Computed values

Calculations on Ti on Hf's site next to Zr on Hf's site in monoclinic HfO2 in P21/c (charge +1, spin 1/2, about C1 symmetry, nucleus: Hf with 7 O at 2.03 to 2.27 Å, 2.27 Å from the atom with the most spin) with r2SCAN on HSE06 geometries (remark: hardly checked against measurements for such a metal; the isotropic part lacks core polarization) yield an isotropic hyperfine coupling constant of ¹⁷⁷Hf of -12.5 MHz and a dipolar ¹⁷⁷Hf hyperfine coupling constant T (A∥ = a_iso + 2T) of -0.55 MHz.